Simulation summary

Q: What does r²SCAN+rVV10 give for LiTm(TeO3)2 (R3)?
A: The V/N is 15.6 A^3/atom.